Computed values

evGW0 from r2SCAN predicts that B3 beryllium telluride has an evGW0 direct band gap of 5.18 eV. As measured, it has a smallest direct gap of 4.1 eV (298 K).

evGW0 from r2SCAN gives AlGeTe3 (space group P-31m) an evGW0 direct band gap of 1.82 eV.

evGW0 from r2SCAN gives kesterite Ag2ZnSnTe4 an evGW0 direct band gap of 0.96 eV.

evGW0 from r2SCAN gives scandium dioxide (space group C2/m) an evGW0 direct band gap of 6.57 eV.

evGW0 from r2SCAN predicts that Y3AlO6 (space group Cmc21) has an evGW0 direct band gap of 7.16 eV.

evGW0 from r2SCAN predicts that Ba4Sn3O10 (space group Cmce) has an evGW0 direct band gap of 5.52 eV.

evGW0 from r2SCAN predicts that ZnWO4 (space group P2/c) has an evGW0 direct band gap of 4.90 eV.

evGW0 from r2SCAN predicts that Na3Ca3AlP4 (space group P63mc) has an evGW0 direct band gap of 2.44 eV.

evGW0 from r2SCAN gives Li2MgCl4 (space group Imma) an evGW0 direct band gap of 9.17 eV.

evGW0 from r2SCAN predicts that rhombohedral lanthanum aluminum oxide has an evGW0 direct band gap of 6.54 eV. Measurements on it find a band gap of 5.6 eV (perovskite).

evGW0 from r2SCAN gives La3Cu3Sb4 (space group I-43d) an evGW0 direct band gap of 0.69 eV.

evGW0 from r2SCAN gives K4TeO5 (space group I4) an evGW0 direct band gap of 5.05 eV.

evGW0 from r2SCAN gives ZnGaPS (space group R3m) an evGW0 direct band gap of 3.10 eV.

evGW0 from r2SCAN gives magnesium germanium diphosphide (space group I-42d) an evGW0 direct band gap of 2.40 eV. Experimentally, MgGeP2 (sphalerite, F-43m) has a band gap of 2.0 eV.

evGW0 from r2SCAN predicts that Mg4CdTe5 (space group P3m1) has an evGW0 direct band gap of 3.12 eV.

evGW0 from r2SCAN gives GaAlN2 (space group P3m1) an evGW0 direct band gap of 4.92 eV.